Compound, Space group, Functional, Result
MgTiF6, Fm-3m, r²SCAN shifted to the HSE06 gap, "E_onset (direct absorption, α = 10/μm) 7.34 eV; α at 589 nm (direct transitions only) 0.00 per μm; ideal PCE at 0.5 μm absorber thickness (direct transitions only) 0.0 %"
C₁₆H₁₂N₂O, P1, r²SCAN+rVV10, shear modulus 3.5 GPa; elastic modulus (E) 9.4 GPa; Poisson's ratio (μ) 0.35; ρ_calc 1.29 g/cm^3; K 10.2 GPa; universal anisotropy index A^U 2.0
Cu2AsSe2S, Cmc21, r2SCAN meta-GGA, formation energy -0.18 eV/atom
NiPd3Cu6, P21/m, r2SCAN meta-GGA, ⟨V_Bader⟩(Ni) 11.4 Å^3; ⟨V_Bader⟩(Pd) 15.5 Å^3; ⟨V_Bader⟩(Cu) 11.0 Å^3
Nb₂O(PO₄)₂, Cmce, r2SCAN meta-GGA, electron DOS effective mass 5.7 m_e; N_c at 300 K 3.4e+20 per cm³; energy separation to the next conduction band of the same spin 0.00 eV; effective mass of holes 5.9 m_e; density of states effective mass of holes 9.0 m_e; effective valence band density of states (300 K) 6.7e+20 per cm³
orthorhombic caesium lead chloride, Pnma, r²SCAN+rVV10, shortest Pb–Cl bond length 2.85 Å; shortest Cs–Cl bond length 3.48 Å
NaBH4, Pnma, r2SCAN meta-GGA, energy separation between the two highest valence bands 0.00 eV
Cs₂AgBr₂F₂, Cmce, r²SCAN+rVV10, theoretical smallest valence-to-conduction band separation at the same k-point 0.79 eV